TaSiGe2 in R3m was studied in DFT (PBE), where its mean atomic volume equals 23.4 Å³/atom. Within MACE-MPA-0 (machine-learned potential), rhombohedral CuZnSn₂O₆ in #146 (P = 16 GPa) is found to have a mean atomic volume of 10.9 Å³/atom.